crystal & case & functional & remark & diagonal component of the surface stress tensor along the 6.73 Å cell edge (tension positive) [N/m] & surface stress ⊥ 6.73 Å cell edge (+ tensile, − compressive) [N/m] & unsigned shear surface stress along the cell's 6.73 Å side [N/m] \\
\hline
a free-standing (-111) film of 2 cation layers cut from monoclinic (P21/c) Hf0.5Zr0.5O2 & Hf and Zr in alternate planes, with 4 × (O replaced by 2 F) on each face per 44 Å² cell & r2SCAN+rVV10 & not checked against measurements; it may have no barrier to the lower form; only metastable & -0.94 & -2.85 & 0.18 \\